DFT results

When wurtzite-derived BeSiN2 (-1.6% biaxial strain parallel to (001)) is calculated with HSE06, the computed band gap Eg is 6.36 eV.

When MoTe2 (P-6m2, #187) is calculated with vdW-DF-cx, the computed band gap Eg is 0.82 eV. Experiment gives MoTe2 (2H) a band gap of 1.0 eV (bulk, approximate value).

When Ba3Ca3Bi2SbH3 (R32, #155) is calculated with LDA, the computed band gap Eg is 0.60 eV.

When BeHg4SSe4 (R3m, #160) is calculated with HSE06, the computed band gap Eg is 0.31 eV.

When MnGe2I6 (C2/m, #12) is calculated with HSE06, the computed band gap Eg is 2.93 eV.

When Mo4SeTe7 (Cm, #8) is calculated with evGW@r²SCAN, the computed band gap Eg is 1.24 eV.

We ran HSE06 on Ca3SbBrCl2 (P4/mmm, #123) and found that its computed band gap Eg is 2.63 eV.

When Ra3CaO4 (Cmmm) is calculated with PBEsol, the computed band gap Eg is 1.42 eV.

When RbBaBi (P63/mmc) is calculated with LAK (remark: doubtful: the gap is so narrow that the bands may be crossed or inverted), the computed band gap Eg is 0.11 eV.

When ilmenite-type LiNbO3 (R-3) (+1.5% shear strain between [1-100] and [11-20]) is calculated with LDA, the computed band gap Eg is 3.97 eV. Experiment gives unstrained LiNbO3 (R3c) a band gap of 4.0 eV (approximate value).

When NaMg2InS4 (I-42m, #121) is calculated with HSE06, the computed band gap Eg is 3.73 eV.

When BaNa2Y (P4/mmm, #123) (constrained to the BaCa2Y lattice) is calculated with HSE06, the computed band gap Eg is 0.00 eV.